First-principles data

At the r²SCAN+rVV10 level, one CO molecule in a-Si:H with 10 at.% H (H12Si108 model) (remark: not checked against measurements; a learned potential made the glass; for the intact gas, which may also react with the glass) shows a ΔE_sol (free gas → lowest-energy site, negative if exothermic, median over 5 cells) of -0.03 eV and a solution energy E_sol including ZPE at the lowest-energy site (vs. the free gas, negative = bound, median of 5 cells) of 0.00 eV.

According to r²SCAN+rVV10, one Xe atom in organosilicate glass (SiCOH) with CH2 as a quarter of its bridges (modelled as Si32C16O48H32) (remark: not checked against measurements; the glass is a bond-switching model) has a ΔE_sol (free gas → lowest-energy site, negative if exothermic, median over 5 cells) of -0.37 eV and a solution energy E_sol including ZPE at the lowest-energy site (vs. the free gas, negative = bound, median of 5 cells) of -0.36 eV.

According to r²SCAN on r²SCAN+rVV10 geometries, one H2 molecule in amorphous SiO_x (x = 1.5) in a supercell of composition Si44O66 (remark: not checked against measurements; the glass is a bond-switching model) has a ΔE_sol (free gas → lowest-energy site, negative if exothermic, median over 5 cells) of -0.05 eV.

At the rev-vdW-DF2 on r²SCAN+rVV10 geometries level, one N2 molecule in amorphous sp²-bonded BN (remark: not checked against measurements; the glass is a bond-switching model; for the intact gas, which may also react with the glass) shows a ΔE_sol (free gas → lowest-energy site, negative if exothermic, median over 5 cells) of -0.27 eV.

According to PBE0-D3(BJ) on r²SCAN+rVV10 geometries, one N2 molecule in Si30C10O55H30 supercell representing OSG (SiCOH) with 1 terminal methyl per 3 Si (remark: not checked against measurements; the glass is a bond-switching model; in some cells a structure isn't fully relaxed) has a ΔE_sol (free gas → lowest-energy site, negative if exothermic, median over 5 cells) of -0.23 eV.

According to rev-vdW-DF2 on r²SCAN+rVV10 geometries, one NH3 molecule in SiO2 with an amorphous structure (remark: not checked against measurements; a learned potential made the glass) has a ΔE_sol (free gas → lowest-energy site, negative if exothermic, median over 5 cells) of -0.74 eV.

According to PBE0-D3(BJ) on r²SCAN+rVV10 geometries, one Ne atom in HfSiO4 with an amorphous structure (remark: not checked against measurements; a learned potential made the glass) has a ΔE_sol (free gas → lowest-energy site, negative if exothermic, median over 5 cells) of -0.11 eV.

According to PBE0-D3(BJ) on r²SCAN+rVV10 geometries, one H2 molecule in Si2N2O with an amorphous structure (remark: not checked against measurements; a learned potential made the glass) has a ΔE_sol (free gas → lowest-energy site, negative if exothermic, median over 5 cells) of -0.12 eV.